DFT results

- C8H8AgF3N4O3S (P-1): r2SCAN+rVV10 Ag 4d orbital occupancy per atom 9.8, centre of gravity of the occupied Ag 4d states with respect to the top of the valence band -1.86 eV, C 2p orbital occupancy per atom 2.4, centre of gravity of the occupied C 2p states with respect to the top of the valence band -5.81 eV, O 2p orbital occupancy per atom 4.8, centre of gravity of the occupied O 2p states with respect to the top of the valence band -3.67 eV
- Ca3Pa2ZrN6 (C2/m): r2SCAN meta-GGA Pa 6d orbital occupancy per atom 2.0, occupied Pa 6d band center relative to the Fermi level -4.36 eV, Pa 5f orbital occupancy per atom 1.6, occupied Pa 5f band center relative to the Fermi level -2.83 eV, Zr 4d orbital occupancy per atom 2.2, occupied Zr 4d band center relative to the Fermi level -3.62 eV
- NaTl3W2O8 (P-3m1): r2SCAN meta-GGA O 2p orbital occupancy per atom 4.8, centre of gravity of the occupied O 2p states with respect to the top of the valence band -2.35 eV
- LaScMg4 (F-43m): r2SCAN meta-GGA La 5d orbital occupancy per atom 3.0, occupied La 5d band center relative to the Fermi level -1.38 eV, La 4f orbital occupancy per atom 0.1, occupied La 4f band center relative to the Fermi level -0.63 eV, Sc 3d orbital occupancy per atom 1.8, occupied Sc 3d band center relative to the Fermi level -0.82 eV
- TeBr2 (P1): r2SCAN+rVV10 Te 5s orbital occupancy per atom 1.9, centre of gravity of the occupied Te 5s states with respect to the top of the valence band -11.10 eV, Te 5p orbital occupancy per atom 3.4, Br 4p orbital occupancy per atom 5.3, centre of gravity of the occupied Br 4p states with respect to the top of the valence band -1.97 eV
- Tl2SnTeO6 (P-31c): r2SCAN+rVV10 Sn 5p orbital occupancy per atom 0.9, centre of gravity of the occupied Sn 5p states with respect to the top of the valence band -4.80 eV, Te 5s orbital occupancy per atom 0.7, centre of gravity of the occupied Te 5s states with respect to the top of the valence band -10.41 eV, Te 5p orbital occupancy per atom 1.3, centre of gravity of the occupied Te 5p states with respect to the top of the valence band -6.07 eV
- Na2AgPSe4 (I-4): r2SCAN+rVV10 Ag 4d orbital occupancy per atom 9.8, centre of gravity of the occupied Ag 4d states with respect to the top of the valence band -3.80 eV, P 3p orbital occupancy per atom 3.0, Se 4p orbital occupancy per atom 4.7, centre of gravity of the occupied Se 4p states with respect to the top of the valence band -2.84 eV
- NaUGeO5 (C2/c): r2SCAN+U Ge 4p orbital occupancy per atom 0.9, centre of gravity of the occupied Ge 4p states with respect to the top of the valence band -4.68 eV, O 2p orbital occupancy per atom 4.8, centre of gravity of the occupied O 2p states with respect to the top of the valence band -2.96 eV